Simulation summary

1. monoclinic hafnium oxide (P21/c), F_O-Nb_Hf complex, charge +1, spin 1/2, on the O site with 3 Hf at a mean 2.08 Å, about C1 symmetry, nucleus: Nb with 6 O at 1.99 to 2.21 Å and 1 F at 2.22 Å, part of the defect and with the most spin: PBEsol on HSE06 geometries (remark: not checked against measurements) quadrupole coupling eQVzz/h of ⁹³Nb 92.3 MHz
2. diamond (carbon), Nb_C, charge -1, spin 1, about Td symmetry, nucleus: Nb with 12 C at 1.90 to 2.59 Å, part of the defect and with the most spin: PBEsol on HSE06 geometries (remark: not checked against measurements) quadrupole coupling eQVzz/h of ⁹³Nb 0.00 MHz
3. baddeleyite (zirconia), Hf_Zr-Nb_Zr complex, charge -1, spin 1, about C1 symmetry, nucleus: Nb with 7 O at 2.11 to 2.28 Å, part of the defect and with the most spin: r2SCAN on HSE06 geometries (remark: not checked against measurements; the sign means little, as η is near 1) quadrupole coupling eQVzz/h of ⁹³Nb 38.9 MHz